compound, space group, theory, result
Bi2Fe4O9, Pbam, r2SCAN+U, electron occupation of the 6s subshell per bismuth atom 1.7; DOS-weighted average of E − E_VBM over occupied Bi 6s states -8.30 eV; electron occupation of the 6p subshell per bismuth atom 1.4; DOS-weighted average of E − E_VBM over occupied Bi 6p states -3.42 eV; electron occupation of the 3d subshell per iron atom 5.7; DOS-weighted average of E − E_VBM over occupied Fe 3d states -5.33 eV
Li3LaU2Se6, C2/m, DFT-r2SCAN, electron occupation of the 4p subshell per selenium atom 4.7; DOS-weighted average of E − E_VBM over occupied Se 4p states -3.44 eV
Cs2RbTl2Br7, I4/mmm, r2SCAN+rVV10, electron occupation of the 5p subshell per cesium atom 6.0; normalized first moment of the occupied Cs 5p projected density of states about E_F -8.25 eV; electron occupation of the 4p subshell per rubidium atom 6.0; normalized first moment of the occupied Rb 4p projected density of states about E_F -11.18 eV; electron occupation of the 6s subshell per thallium atom 1.5; normalized first moment of the occupied Tl 6s projected density of states about E_F -5.35 eV
Zr2BiAs, R3m, DFT-r2SCAN, electron occupation of the 4s subshell per arsenic atom 1.5; normalized first moment of the occupied As 4s projected density of states about E_F -12.04 eV; electron occupation of the 4p subshell per arsenic atom 3.7; normalized first moment of the occupied As 4p projected density of states about E_F -4.19 eV
AuSe2, P21/m, DFT-r2SCAN, electron occupation of the 5d subshell per gold atom 9.4; normalized first moment of the occupied Au 5d projected density of states about E_F -4.44 eV; electron occupation of the 4p subshell per selenium atom 4.3; normalized first moment of the occupied Se 4p projected density of states about E_F -3.78 eV
KMnPaO5, C2/c, r2SCAN+U, electron occupation of the 3p subshell per potassium atom 6.0; DOS-weighted average of E − E_VBM over occupied K 3p states -12.33 eV; electron occupation of the 3d subshell per manganese atom 4.8; DOS-weighted average of E − E_VBM over occupied Mn 3d states -4.29 eV; electron occupation of the 6d subshell per protactinium atom 1.6; DOS-weighted average of E − E_VBM over occupied Pa 6d states -4.15 eV
LaYPd4Ga2, P-6m2, DFT-r2SCAN, electron occupation of the 5d subshell per lanthanum atom 2.0; normalized first moment of the occupied La 5d projected density of states about E_F -2.51 eV; electron occupation of the 4f subshell per lanthanum atom 0.2; normalized first moment of the occupied La 4f projected density of states about E_F -2.37 eV; electron occupation of the 4d subshell per yttrium atom 1.9; normalized first moment of the occupied Y 4d projected density of states about E_F -2.69 eV
USe2Cl, Cmcm, r2SCAN+rVV10, electron occupation of the 6d subshell per uranium atom 2.5; electron occupation of the 5f subshell per uranium atom 2.8; normalized first moment of the occupied U 5f projected density of states about E_F -1.16 eV; electron occupation of the 4p subshell per selenium atom 4.2; normalized first moment of the occupied Se 4p projected density of states about E_F -2.17 eV; electron occupation of the 3p subshell per chlorine atom 5.2
MgRuZn, Imma, DFT-r2SCAN, electron occupation of the 4d subshell per ruthenium atom 7.8; normalized first moment of the occupied Ru 4d projected density of states about E_F -2.44 eV; electron occupation of the 3d subshell per zinc atom 10; normalized first moment of the occupied Zn 3d projected density of states about E_F -7.50 eV
Rb2Pd4U6Se17, P4/mnc, r2SCAN+rVV10, electron occupation of the 4p subshell per rubidium atom 6.0; DOS-weighted average of E − E_VBM over occupied Rb 4p states -11.07 eV; electron occupation of the 4d subshell per palladium atom 9.0; DOS-weighted average of E − E_VBM over occupied Pd 4d states -3.10 eV; electron occupation of the 6d subshell per uranium atom 2.4; electron occupation of the 5f subshell per uranium atom 2.9
Ba2MgAg4In3, P-4m2, DFT-r2SCAN, electron occupation of the 5p subshell per indium atom 2.8; normalized first moment of the occupied In 5p projected density of states about E_F -1.89 eV
La3Au3Si2, Cmcm, DFT-r2SCAN, electron occupation of the 5d subshell per lanthanum atom 2.1; normalized first moment of the occupied La 5d projected density of states about E_F -2.50 eV; electron occupation of the 4f subshell per lanthanum atom 0.2; normalized first moment of the occupied La 4f projected density of states about E_F -1.91 eV; electron occupation of the 5d subshell per gold atom 9.5; normalized first moment of the occupied Au 5d projected density of states about E_F -5.11 eV